Computed values

| Compound | Symmetry | Functional | Cohesive energy with spin-orbit coupling [eV/atom] |
|---|---|---|---|
| wurtzite-derived Zn3WN4 | - | r2SCAN | 4.31 |
| cubic zirconium tungstate | P213, No. 198 | r2SCAN | 6.60 |
| monoclinic LaTaO4 | P21/c | r2SCAN | 7.31 |